DFT results

With DFT (r2SCAN), we obtain for Zr2Ta4C3P3 (#15) a ρ × λ (worst axis) of 26.0 ×10⁻¹⁶ Ω m².